Formula; System; Method; Remark; Result
CHNH(a) → CH(a) + NH(a) at the Si-terminated NbSi₂(101̄2) surface; -; harmonic transition-state theory on RPBE//rev-vdW-DF2; -; "200 °C forward rate constant, log10(k/s⁻¹) 6.4; 300 °C forward rate constant, log10(k/s⁻¹) 7.7; 400 °C forward rate constant, log10(k/s⁻¹) 8.5"
a-Si₃N₄ slab terminated by NH₂ (4.3 nm⁻²) and NH (4.3 nm⁻²); "trichloro(cyclopentadienyl)hafnium adsorbed on a full inhibitor layer of acetylacetone (enol) (bound by Hacac + NH2* → C5H7O2* + NH3; 3.4 per nm²), less one molecule per cell,, in-plane cell area 1.16 nm²"; transition-state theory on ωB97M-V//r2SCAN+rVV10; "not checked against measurements; one patch of a glass that a learned potential made; the slab has a lower form; with estimated vibrations"; "Arrhenius E_des for intact molecular desorption at 250 °C 1.04 eV; log10(k_des/s⁻¹) for molecular desorption at 150 °C 8.3; log10(k_des/s⁻¹) for molecular desorption at 250 °C 10.7; log10(k_des/s⁻¹) for molecular desorption at 350 °C 12.3"
amorphous In-Ga-Zn oxide (In:Ga:Zn = 1:2:1); "O atom (bonded to 2 In and 1 Ga; 3.18 Å from the defect) at an O vacancy (charge +2; the missing O was bonded to 3 In; nearest metals In at 2.3 Å, In at 2.5 Å, In at 2.7 Å, Ga at 3.3 Å and Ga at 3.9 Å)"; r2SCAN; "such values missed their lab check; a learned potential made the glass"; "C_Q(¹⁷O) 5.35 MHz; EFG asymmetry parameter η 0.49"
the aqueous cleavage of the Si-N bond of SiH-NH at a corner of the cage Si4(NH)6, whose other corners bear H (a cluster model of silicon nitride) by water; 3 further explicit waters, in pure water, an alternative to the lowest path found, direct path with no adduct; LC-ωPBE-D3(BJ)/SMD//B3LYP-D4; "this method missed its lab check; ωB97M-V's Si-N barriers are far below those from measured etch rates"; Gibbs free energy barrier at 25 °C (largest rise from the reactants or any preceding minimum) 73.1 kJ mol⁻¹
ZrCl₄ on clean α-MoO₃(010); molecularly adsorbed at 0.77 per nm²; rev-vdW-DF2//r2SCAN+rVV10; not checked against measurements; adsorption energy (negative if bound) -0.45 eV
reaction Ti(N(CH3)2)3(NH3)(Cp)* → Ti(N(CH3)2)2(NH3)(Cp)* + N(CH3)2* on N/Ti-terminated TiN(100); -; harmonic transition-state theory on r2SCAN+rVV10//rev-vdW-DF2; "the same calculation in rev-vdW-DF2 missed its lab check on barriers; only an estimate, as no saddle converged"; "200 °C forward rate constant, log10(k/s⁻¹) 0.0; 300 °C forward rate constant, log10(k/s⁻¹) 2.4; 400 °C forward rate constant, log10(k/s⁻¹) 4.1; log10 of the backward rate constant in site⁻¹ s⁻¹ at 300 °C and unit coverages -3.5"
amorphous In-Ga-Zn oxide (In:Ga:Zn = 4:1:1); "In atom (bonded to 5 O and 1 H; to 5 O without the defect; 2.12 Å from the defect) at interstitial H (charge -1; as H on metal; nearest metals In at 1.8 Å, In at 2.1 Å, Zn at 2.2 Å, Zn at 2.8 Å and Ga at 3.0 Å)"; LAK on r2SCAN geometries; "such values missed their lab check, which had only other elements; a learned potential made the glass; the structure isn't a minimum in HSE06; usually not the lowest form at this charge"; nuclear quadrupole interaction constant C_Q(¹¹⁵In) -234 MHz
polar orthorhombic ZrO₂ (space group Pca2₁); (001) growth plane, +3% biaxial strain; LDA; not checked against measurements; "lattice parameter a 5.370 Å; lattice parameter b 5.167 Å; c-axis lattice constant 4.936 Å"